At the transition-state theory on r2SCAN+rVV10 (no better than guessing on published processes) level, the initial uptake of bis(ethylcyclopentadienyl)ruthenium after the inhibitor tris(dimethylamino)(methyl)silane (100 Pa; a full layer wherever it stays) on pristine Cu(111) against a methylated amorphous SiO$_{2}$ model of SiOCH bearing 2.8 Si-CH$_{3}$ and 1.4 OH groups per nm² (precursor at 10 Pa) (remark: this method missed its lab check on sticking probabilities; first steps on ideal surfaces, not a film's selectivity; one patch of a glass that a learned potential made; the slab may have a lower form; this approach missed its lab check on selectivity; uptake on Cu(111) may be too high) shows a base-10 logarithm of the uptake rate on Cu(111) relative to SiOCH at 250 °C of 20.9 and a base-10 logarithm of the uptake rate on Cu(111) relative to SiOCH at 350 °C of 16.9.